rVV10 run on MnNi2S6 (C2/m), sheet, 1 layer finished: max. atomic spin moment m_s = 2.787 Bohr magnetons
PET-OMat-S (machine-learned potential) run on YScSe2 (#164) finished: bulk modulus K = 79 GPa
r2SCAN+D3(BJ)-ATM run on HfVS2Se2 (#8), two-dimensional (2D) nanosheet, 2-layer slab finished: cleavage energy = 0.30 J m⁻²
BEEF-vdW run on SrAuBi (#216), (110) face, film thickness 12.5 Å finished: electron affinity χ = 3.63 eV
DFT-r2SCAN run on LaAgInGa (#216) finished: enthalpy of formation = -0.43 eV atom⁻¹
PET-OMAD-S (machine-learned potential) run on In5CP2N2 (#12) finished: volume per atom = 16.0 Å^3/atom
HISS run on YScGa (#129), Y-site Sr, 1 out of 8 finished: D(E) averaged from about 0.4 eV below to about 0.4 eV above E_F = 0.708 states/eV per atom
MS-B86bl run on dicalcium cuprate (Ca2CuO3) (#71), Ca-site Bi, 1 out of 10 finished: D(E) averaged from about 0.4 eV below to about 0.4 eV above E_F = 0.182 states/eV per atom
DFT (LDA) run on wurtzite-stannite MgCu2SiS4, Mg-site Ta, 1 out of 4 finished: net spin magnetization integrated over the cell = 1 Bohr magnetons, max. atomic spin moment m_s = 0.642 Bohr magnetons
DFT-PBEsol run on Sc3In2Al3N8 (#156) finished: mean clamped-ion dielectric constant = 6.149, long-wavelength index of refraction (isotropic average) = 2.480
DFT-r2SCAN run on ordered Ga0.4Al0.6 (#166), Al-site Sn (next to 6 Al and 6 Ga), 1 out of 21 finished: D(E) averaged from about 0.4 eV below to about 0.4 eV above E_F = 0.354 states/eV per atom
DFT-HSE06 run on Ti6ZnTe2 (#189), (10-10) face, film thickness 12.2 Å (remark: doubtful: it includes the strain energy of another functional's geometry) finished: surface energy per unit area = 1.47 J m⁻²
DFT-PBEsol run on Mo8IrRuPt4Ni2 (#44) finished: enthalpy of formation = -0.11 eV atom⁻¹
DFT-r2SCAN run on HfTaV2Ge2 (#99) finished: a-axis length = 3.628 Å, unit-cell parameter c = 7.172 Å
DFT-PBEsol run on VCoNi3Si7 (Amm2), As substituting for Si (site 3 of 5), 1 in 14 finished: substitution energy = 0.94 eV
HISS run on CaY3 (#187), (11-20) face, film thickness 3.6 Å (remark: doubtful: the cells may differ in a second way, such as a distortion that only some of them made, so their differences needn't come from the stated change) finished: D(E) averaged from about 0.2 eV below to about 0.2 eV above E_F = 1.447 states/eV per atom
DFT-r2SCAN run on ordered Sc0.625Al0.375N (#10), N-site P (site 2 of 4), 1 out of 16 finished: a-axis length = 6.244 Å, lattice constant b = 3.137 Å, unit-cell parameter c = 8.776 Å, average distance from the impurity site to the 6 nearest atoms = 2.365 Å, lattice volume change on a per-atom basis = 4.799 %
r2SCAN+rVV10 run on FeCoGaSi (#216), neutral Ga antisite on the Fe site, 32-atom supercell, elemental reference states (remark: doubtful) finished: formation enthalpy = 2.06 eV
SCAN+rVV10 run on Ca5Ga (P4/mmm), (101) surface, 10.9 Å film (remark: doubtful: it includes the strain energy of another functional's geometry) finished: surface energy per unit area = 0.74 J m⁻²
PET-OMat-S (machine-learned potential) run on YPt2Ni3 (#191) finished: bulk modulus K = 158 GPa
DFT-PBEsol run on IrAl3 (#194), Al-site Hg (3-fold site), 4.17% Hg-doped finished: D(E) averaged from about 0.4 eV below to about 0.4 eV above E_F = 0.220 states/eV per atom
DFT-r2SCAN run on Cs2RbTiF6 (#87) finished: a-axis length = 6.538 Å, unit-cell parameter c = 9.358 Å
rMS-RPBEl run on Ti2C, (100) film, about 10 Å thick, with Ta for the outermost Ti finished: WF = 3.31 eV
HSE12 run on MgZn2S2Te (Imm2), (100) surface, 10.0 Å film finished: calculated E_gap = 2.83 eV